{"formula": "sapphire (aluminium oxide)", "case": "Mg_{Al}-C_{O} associate, charge 0, C1 symmetry, atom: the defect's C, with 1 O and 3 Al as neighbours", "xc": "r2SCAN meta-GGA", "maximum eigenvalue of the atom's 3×3 on-site Hessian block (all other atoms frozen) [eV/Å²]": 32.0, "self-force constant along the middle principal axis with the rest of the lattice frozen [eV/Å²]": 15.3, "minimum principal value of the onsite force-constant tensor Φii (all other atoms clamped) [eV/Å²]": 11.6}